First-principles data

* chlorinated α-Al$_2$O$_3$(0001) surface with 5.1 nm⁻² terminal Cl and 5.1 nm⁻² bridging OH, surface Al atom (bonded to 3 O and Cl, and to O of the adsorbate; 1.9 Å below the adsorbate-free surface's top heavy atom; one of 2 alike) beside the adsorbed product of the step O-H* + Ti(OiPr)4 → O-Ti(OiPr)3* + iPrOH, coverage 0.73 per nm²: r²SCAN ΔSCF on r²SCAN+rVV10 geometries (remark: its lab check passed, but had no case like this; the product may have lower forms) Al 2p3/2 CLS relative to the substrate component 0.26 eV, Al 2p3/2 initial-state shift vs. the substrate line 0.27 eV, ΔBE_final(Al 2p3/2) vs. substrate peak -0.01 eV